a mean-field microkinetic model on r2SCAN+rVV10//rev-vdW-DF2 (worse than guessing on published processes) predicts that thermal ALD of Co on Co(0001) using Co(CO)3(NO) and CH3OH (doses: 10 Pa for 2 s then 100 Pa for 10 s, with 5 s purges) (remark: this model missed its lab check; the model has no sink for the precursor's carbon, so any that stays limits growth; self-limited growth, with solid CoN (which is unstable to its elements at 300 °C, and so stands for an impure film) favoured) has a net growth per cycle (GPC) of Co at 100 °C of 0.41 atoms/nm².
a mean-field microkinetic model on rev-vdW-DF2 (worse than guessing on published processes) predicts that thermal ALD of CoSi on Co/Si-terminated CoSi(100) from CoCp2, then SiH4 (doses: 10 Pa for 2 s then 100 Pa for 10 s, with 5 s purges) (remark: this model missed its lab check; growth from the precursor alone may be false; the model has no sink for the precursor's carbon, so any that stays limits growth; no growth of CoSi, with solid SiC favoured; that may be false, as this functional puts deposition too far uphill) has a net growth per cycle (GPC) of Co at 100 °C of 0.00 atoms/nm², a net growth per cycle (GPC) of Si at 100 °C of 0.00 atoms/nm², a net growth per cycle (GPC) of Co at 200 °C of 0.00 atoms/nm², a net growth per cycle (GPC) of Si at 200 °C of 0.00 atoms/nm², a net growth per cycle (GPC) of Co at 400 °C of 0.075 atoms/nm² and a net growth per cycle (GPC) of Si at 400 °C of 0.15 atoms/nm².
a mean-field microkinetic model on r2SCAN+rVV10//rev-vdW-DF2 (worse than guessing on published processes) gives thermal CoSi2 ALD with the precursor [Co(acac)2] pulsed before the co-reactant SiH3N(CH3)2 on the mixed Co–Si termination of CoSi2(110) (doses: 10 Pa for 2 s then 100 Pa for 10 s, with 5 s purges, acac: acetylacetonate) (remark: this model missed its lab check; the model has no sink for the precursor's carbon, so any that stays limits growth; the precursor may be bound too weakly, as this method favours another spin; saturation is unsure, as dense layers rebuild the surface; no growth of CoSi2, with solid C favoured; that may be false, as this functional puts deposition too far uphill) a net growth per cycle (GPC) of Co at 400 °C of 0.00 atoms/nm² and a net growth per cycle (GPC) of Si at 400 °C of 0.00 atoms/nm².